Computed values

Ru(tmm)(CO)3 adsorbed on Ru(0001) precovered with 7.5 H per nm², 1.59 nm² cell, tmm: trimethylenemethane by rev-vdW-DF2 (remark: an adsorbed state may be short-lived) -> shortest Ru(adsorbate)–Ru(surface) bond length 2.64 Å, minimum adsorbate–surface C–Ru distance 1.95 Å, minimum adsorbate–surface H–Ru distance 1.97 Å, intra-adsorbate C–H bond length 1.15 Å, longest Ru-C bond length in the adsorbate 2.28 Å, longest C-C bond length in the adsorbate 1.49 Å